ordered V3W0.5Mo0.5 (Amm2, no. 38) by DFT (r2SCAN) (remark: metallic, and in good metals electrons carry most of the heat) => electronic contribution to the thermal conductivity at 300 K (Wiedemann–Franz law) 31 W/m·K, B/G 3.16, longitudinal acoustic velocity 5.57 km/s, transverse elastic wave velocity vt 2.63 km/s, average sound velocity 2.96 km/s, θ_Debye 366 K, theoretical minimum κL 1.0 W/m·K